Computed values

A C atom (bonded to 3 H and N; one of 2 alike) of intact adsorbed HNMe2 on TiN(111) covered by 2/3 ML O + 1/3 ML OH, both on the N sites that continue the bulk lattice (1.08 nm⁻² coverage) was studied in RPBE ΔSCF on r2SCAN+rVV10 geometries (remark: its lab check passed, but had no case like this; an idealized termination; at best metastable, as a reacted form is lower; the hole is probably overscreened in this small cell), where its C 1s XPS peak position on a Fermi-referenced binding-energy scale calibrated with one measured line equals 287.27 eV.

Within rev-vdW-DF2, the surface reaction Ni(CH<sub>3</sub>C(O)CC(CH<sub>3</sub>)O)(ads) → Ni(ads) + CH<sub>3</sub>C(O)CC(CH<sub>3</sub>)O(ads) on NiAl(110), Al/Ni-terminated (remark: this method puts whole depositions too far uphill) is found to have a surface reaction energy ΔE, each adsorbate in its own cell of 0.24 eV.

A surface Al atom (bonded to 5 O, and to F of the adsorbate; 1.9 Å below the adsorbate-free surface's top heavy atom) beside intact adsorbed XeF2 on amorphous Al<sub>2</sub>O<sub>3</sub> with 7.2 OH groups/nm² (0.90 nm⁻² coverage) was studied in HSE06 ΔSCF on r2SCAN+rVV10 geometries (remark: its lab check passed, but had no case like this; one small patch, and a learned potential made the glass; the surface is metastable, as it has a lower form; its calibration, in a metal, may not carry over; at best metastable, as a reacted form is lower), where its BE(Al 2p3/2) relative to E<sub>vac</sub> of the surface prior to adsorption (single-line experimental calibration) equals 80.06 eV.

Within HSE06 on r2SCAN geometries, the single Shockley fault with Zhdanov notation (4,2) on (0001) in hexagonal silicon carbide in P6<sub>3</sub>mc, #186 (6H polytype, Zhdanov stacking sequence running towards the silicon face, with the in-plane lattice under 2% biaxial compression) is found to have a −eΔφ across the fault, going toward the cation face (φ = electrostatic potential) of 0.000 eV.